| Compound | Space group | Theory | Formation energy [eV/atom] |
|---|---|---|---|
| Hf5CuAl2 | I4/mcm | r2SCAN meta-GGA | -0.22 |